First-principles data

Crystal, Symmetry, Case, Method, Remark, Formation energy per atom [eV per atom]
NaLaHfZrO6, #82, -, MACE-MPA-0 (machine-learned potential), -, -3.35
Co9Ag, #38, -, DFT-PBEsol, doubtful: it includes the strain energy of another functional's geometry, 0.16
HfTiVN3, #164, "P-3m1 site ordering, fraction of unlike pairs = 0%", SevenNet-l3i5 (machine-learned potential), -, -1.53
CoNi3Ge2Si2, #6, -, DFT (LDA), doubtful: it includes the strain energy of another functional's geometry, -0.39